Al6Tc [Cmcm], (110) slab, Al-terminated, with 2 Al beneath by r2SCAN meta-GGA -> outer atoms move out from slab middle (Al) -0.35 Å
In0.875V0.125N [P63mc], randomly mixed alloy by r2SCAN meta-GGA -> formation energy -0.2 eV per atom
Al4BaO7 [C2/c], (001) slab, O-terminated, with O and Al2O beneath by r2SCAN meta-GGA -> computed gap at face 3.99 eV
SrHg2O2Cl2 [P21/c], O vacancy, site 4e at 0.15 0.68 0.73 by r2SCAN with HSE06 band edges (remark: further charges may be stable) -> transition level above valence band (+2/0) 1.33 eV, transition level below conduction band (+2/0) 1.76 eV
TaS4 [C2/c], (010) slab, S-terminated, with 2 S beneath by r2SCAN+rVV10 -> surface energy 0.2 J/m²
Al9Co2Sr [P6/mmm], (10-10) slab, terminated by half a layer of SrAl, with 2 Al beneath by r2SCAN meta-GGA -> outer atoms move out from slab middle (Sr) -0.46 Å, outer atoms move out from slab middle (Al) 0.11 Å
tetragonal indium sulphide, (110) slab, terminated by half a layer of In, with In3S6 beneath, from the bulk band edges by HSE06 hybrid DFT -> electron affinity 5.0 eV
Ba2Ho(BO3)2Cl [P21/m], Si on B's site, site 2e at 0.62 0.25 0.27 by r2SCAN with HSE06 band edges -> unpaired electrons (charge +1) 0.00, unpaired electrons (charge 0) 1, unpaired electrons (charge -1) 0.00
Tl2CS3 [C2/c], (11-1) surface, ending in S over TlS by r2SCAN+rVV10 -> outer atoms move out from slab middle (S) -0.03 Å
BaPdP2O8 [C2/m], Cr_Pd by r2SCAN with HSE06 band edges (remark: further charges may be stable) -> zero phonon line (electron capture at charge +1) 1.70 eV, relaxation energy (electron capture at charge +1) 0.40 eV, mean phonon energy (electron capture at charge +1) 95 meV, lower bound on the Huang Rhys factor (electron capture at charge +1) 4.2, classical barrier to nonradiative capture (electron capture at charge +1) 1.06 eV, emission peak if radiative (electron capture at charge +1) 1.30 eV
ZnCr2Te4 [Fd-3m], (111) surface, ending in half a plane of Cr over Zn by r2SCAN+rVV10 -> surface energy 0.7 J/m²
BiPO4 [P21/m], Pb on Bi's site by r2SCAN with HSE06 band edges -> transition level above valence band (0/-1) 1.34 eV, transition level below conduction band (0/-1) 3.94 eV
HfSiO4 [I41/amd], P on Si's site next to a vacancy of Hf by HSE06 hybrid DFT (remark: P_Si–v_Hf(-5) may not be converged; P_Si–v_Hf can rearrange into a lower defect) -> net spin moment (charge -5) 0 μB
Y2O2(SO4) (yttrium oxysulfate) [C2/c], (001) slab, Y-terminated, with O beneath by r2SCAN meta-GGA -> computed gap at face 4.55 eV
CuPtLaCa [Amm2], (011) slab, Ca-terminated, with Pt beneath and, on the other side, La-terminated, with Cu beneath by r2SCAN meta-GGA -> mean surface energy 1.00 J/m², mean tensile surface stress averaged over directions 1.3 N/m
SrGa2O4 (strontium gallate) [P21/c], (10-1) slab, terminated by half a layer of Sr, with 2 O beneath by r2SCAN meta-GGA -> filled surface states above valence top 0.12 eV, empty surface states below conduction bottom 0.11 eV, tensile surface stress averaged over directions 0.0 N/m
AgAuCl4 (silver tetrachloroaurate) [C2/c], Ag_i by DD-RSH-CAM (remark: further charges may be stable) -> transition level above valence band (+1/0) 2.11 eV, transition level below conduction band (+1/0) 0.79 eV
Fe4CaBaO8 [P-31m], (0001) slab, terminated by half a layer of BaO2, with 2 Fe beneath by r2SCAN+U -> surface energy 1.3 J/m²
cubic diamond (carbon), Se_C by r2SCAN with HSE06 band edges -> zero phonon line (hole capture at charge +1) 2.85 eV, relaxation energy (hole capture at charge +1) 0.65 eV, mean phonon energy (hole capture at charge +1) 93 meV, lower bound on the Huang Rhys factor (hole capture at charge +1) 6.9, classical barrier to nonradiative capture (hole capture at charge +1) 1.89 eV, emission peak if radiative (hole capture at charge +1) 2.21 eV
MgBa2C6O6N6 [R-3], Mg_Ba by r2SCAN with HSE06 band edges -> zero phonon line (electron capture at charge +1) 4.57 eV, relaxation energy (electron capture at charge +1) 1.05 eV, mean phonon energy (electron capture at charge +1) 124 meV, classical barrier to nonradiative capture (electron capture at charge +1) 2.97 eV, emission peak if radiative (electron capture at charge +1) 3.53 eV, emission width at 300 K (electron capture at charge +1) 0.85 eV
InGaSe (50% In) [P63/mmc], randomly mixed alloy by r2SCAN+rVV10 -> volume 27 Å³ per atom
ScBi3O6 [R-3], H_i, Δμ at the growth limit of lowest defect ΔH_f by r2SCAN with HSE06 band edges -> formation energy with Fermi level in mid gap 0.57 eV
Al2(SeO4)3 (aluminum selenate) [R-3], (01-12) slab, terminated by half a layer of O, with half a layer of O and O beneath by r2SCAN meta-GGA -> filled surface states above valence top 0.58 eV, tensile surface stress averaged over directions 1.0 N/m
Ca5TeSe4 [I4/m], (001) slab, Ca5TeSe4-terminated, with Ca5TeSe4 beneath by r2SCAN+rVV10 -> surface energy 0.5 J/m²